First-principles data

* cubic NbC, +0.8% biaxial strain in the (001) plane: PBE+SOC density of states N(E) averaged over approximately E_F ± 0.2 eV 0.375 states/eV per atom, mean carrier speed at the Fermi energy 7.880 10⁵ m/s
* YGaPSb [No. 25]: GGA-PBEsol density of states N(E) averaged over approximately E_F ± 0.2 eV 0.359 states/eV per atom, mean carrier speed at the Fermi energy 3.940 10⁵ m/s
* TiMoN₂ [No. 164], at 5 GPa: PBE+SOC density of states N(E) averaged over approximately E_F ± 0.2 eV 0.260 states/eV per atom
* Co2PtNi [Cmmm]: GGA-PBEsol density of states N(E) averaged over approximately E_F ± 0.2 eV 1.099 states/eV per atom, mean carrier speed at the Fermi energy 3.203 10⁵ m/s, near-E_F spin polarization -67.48 %, maximum spin magnetic moment on a single atom 1.714 Bohr magnetons